ZnWO4 (P2/c), +2% uniaxial strain along [001], other dimensions held / hybrid DFT (HSE06) / computed band gap 4.46 eV
ZnNbVO6 (Cm), +1% uniaxial strain along [100] / M08-HX / computed band gap 7.38 eV
Ge5Si3 (R3m), (0001) plane strained biaxially by +3% / hybrid DFT (HSE06) / computed band gap 0.59 eV
Nb2PbO6 (C2/c) / hybrid DFT (HSE06) / computed band gap 3.98 eV